First-principles data

Crystal & Space group & Functional & Result \\
\hline
calcium iridium palladium silicide CaIrPdSi₂ & I-4m2 & r2SCAN meta-GGA & mean Bader charge (Ca) 1.42 e; mean Bader charge (Ir) -1.55 e; mean Bader charge (Pd) -0.76 e; mean Bader charge (Si) 0.45 e \\
Mg₃Pt₅ intermetallic & Cmmm & r2SCAN meta-GGA & volume 15 Å³ per atom \\
thallium lead zirconium selenide Tl₂Pb₃ZrSe₆ & C2/m & r2SCAN+rVV10 & nearest neighbours (Zr–Se) 2.73 Å; nearest neighbours (Pb–Se) 2.92 Å; nearest neighbours (Tl–Se) 3.13 Å \\
Ag₃SbSe₃ & P2₁/c & r2SCAN + spin-orbit coupling & r2SCAN gap with the coupling 1.31 eV \\
cobalt indium tin telluride CoInSn₂Te & P4/mmm & r2SCAN+rVV10 & electrons per atom (filled shells, Co 3d) 8.0; band centre from the Fermi level (filled shells, Co 3d) -1.86 eV; electrons per atom (filled shells, In 5s) 1.5; band centre from the Fermi level (filled shells, In 5s) -4.60 eV; electrons per atom (filled shells, In 5p) 1.7; electrons per atom (filled shells, Sn 5s) 1.6 \\
TbRhIn₅ intermetallic & P4/mmm & r2SCAN meta-GGA & resistivity times mean free path along worst axis 28.4 ×10⁻¹⁶ Ω m² \\
Y₆Si₂PSe₃ & C2/m & r2SCAN meta-GGA & field gradient Vzz (Si) 0.11 ×10²¹ V/m²; field gradient's asymmetry (Si) 0.04; field gradient Vzz (P) 0.59 ×10²¹ V/m²; field gradient's asymmetry (P) 0.88 \\
BiGa2Al(BO3)4 & C2 & HSE06 hybrid DFT & calculated band gap 5.4 eV \\